Computed values

compound  symmetry  system  theory  ionization potential [eV]
HfSnO4  -  (001) film, about 10 Å thick (on the ordered crystal's own axes)  HSEsol  7.9
trigonal Ba1 Be1 H1 P1  P3m1  (11-20) surface plane, 6.0 Å film  HSE06  4.0